Si³⁺–O–Si⁴⁺ migration path of Si in model D of the Si(110)–SiO2 interface (across 7, θ(Si–O–Si) = 127°) at a strain of -3.0% by r²SCAN (VASP, relaxed, arrangements: 3) -> formation energy relative to the atom in crystalline Si 4.66 eV